Simulation summary

Q: What does GGA-PBEsol give for the (01-18) surface of TiNb4Mo3 in R-3m?
A: The surface formation energy is 2.60 J m-2.

Q: What does r2SCAN meta-GGA give for the (10-11) surface of Sr3CrSe5 in P63/mcm?
A: The surface formation energy is 0.55 J m-2.

Q: What does r2SCAN meta-GGA give for the (110) surface of Bi3InO6 in Cmc21?
A: The surface formation energy is 0.34 J m-2.

Q: What does r²SCAN+rVV10 give for the (114) surface of kesterite-type Cu2ZnGeTe4?
A: The surface formation energy is 0.58 J m-2.

Q: What does r²SCAN+rVV10 give for the (331) surface of β-silicon carbide (remark: may be polar)?
A: The surface formation energy is 3.96 J m-2.
Experimentally, SiC (hexagonal, P63mc) has a mean surface energy of 3 J/m².

Q: What does r2SCAN meta-GGA give for the (021) surface of SrVS3 in Cmc21 (remark: may be polar)?
A: The surface formation energy is 0.32 J m-2.

Q: What does r²SCAN+rVV10 give for the (001) surface of La10C4I15 in P-1?
A: The surface formation energy is 0.22 J m-2.

Q: What does r²SCAN+rVV10 give for the (110) surface of ZnSnAsP in Cc?
A: The surface formation energy is 0.87 J m-2.

Task: estimate the r²SCAN+rVV10 result for the (10-14) surface of LaZnSn in P63/mmc.
Answer: surface formation energy 1.09 J m-2

Task: estimate the r2SCAN meta-GGA result for the (101) surface of Ba2Cu3Sn5 in Ibam.
Answer: surface formation energy 0.60 J m-2

Task: estimate the r2SCAN meta-GGA result for the (02-21) surface of Rb4CdBr6 in R-3c.
Answer: surface formation energy 0.19 J m-2

Task: estimate the r2SCAN meta-GGA result for the (110) surface of zinc-blende gallium(III) nitride.
Answer: surface formation energy 2.02 J m-2

Q: What does r2SCAN meta-GGA give for the (110) surface of Nb5W3 in P4/mmm?
A: The surface formation energy is 2.68 J m-2.

Task: estimate the r2SCAN meta-GGA result for the (011) surface of olivine-type Lu2ZnS4.
Answer: surface formation energy 0.77 J m-2

Q: What does r2SCAN meta-GGA give for the (1-20) surface of TaSbO4 in P-1?
A: The surface formation energy is 0.63 J m-2.

Task: estimate the r2SCAN meta-GGA result for the (10-11) surface of RbLuO2 in R-3m.
Answer: surface formation energy 0.78 J m-2

Task: estimate the r2SCAN meta-GGA result for the (100) surface of CaZnAl3 in I4mm.
Answer: surface formation energy 1.06 J m-2

Q: What does r2SCAN meta-GGA give for the (331) surface of MgCu4In in F-43m?
A: The surface formation energy is 1.43 J m-2.

Task: estimate the r2SCAN meta-GGA result for the (100) surface of AlZr4Se8 in F-43m.
Answer: surface formation energy 0.28 J m-2

Task: estimate the r²SCAN+U result for the (201) surface of BiMnInO5 in Pbam.
Answer: surface formation energy 0.84 J m-2

Q: What does r²SCAN+rVV10 give for the (20-1) surface of As2OSe2 in P-1 (remark: may be polar)?
A: The surface formation energy is 0.31 J m-2.

Q: What does r2SCAN meta-GGA give for the (120) surface of ZnF2 in Pbcn?
A: The surface formation energy is 0.68 J m-2.

Task: estimate the r2SCAN meta-GGA result for the (110) surface of AgHgS in C2/m.
Answer: surface formation energy 0.27 J m-2

Task: estimate the r²SCAN+rVV10 result for the (100) surface of La3MgO in Pm-3m.
Answer: surface formation energy 0.99 J m-2

Task: estimate the r2SCAN meta-GGA result for the (11-1) surface of Be2Sn2As3P in C2.
Answer: surface formation energy 0.86 J m-2

Task: estimate the r2SCAN meta-GGA result for the (001) surface of LuTiTaO6 in P21/c.
Answer: surface formation energy 1.24 J m-2

Task: estimate the r2SCAN meta-GGA result for the (100) surface of ZnInGaSe4 in I-4.
Answer: surface formation energy 0.50 J m-2

Task: estimate the r2SCAN meta-GGA result for the (210) surface of Pb2MgWO6 in Fm-3m.
Answer: surface formation energy 0.79 J m-2

Q: What does r2SCAN meta-GGA give for the (10-13) surface of hexagonal close-packed zirconium?
A: The surface formation energy is 1.89 J m-2.
Measurements on Zr (α (hcp), P63/mmc) find a mean surface energy of 1.9 J/m².

Q: What does r²SCAN+rVV10 give for the (110) surface of RbBi2 in Fd-3m?
A: The surface formation energy is 0.39 J m-2.

Q: What does r²SCAN+rVV10 give for the (010) surface of ZnAl2GeN4 in Pmn21?
A: The surface formation energy is 2.20 J m-2.

Q: What does r²SCAN+U give for the (100) surface of spinel manganese chromite?
A: The surface formation energy is 1.52 J m-2.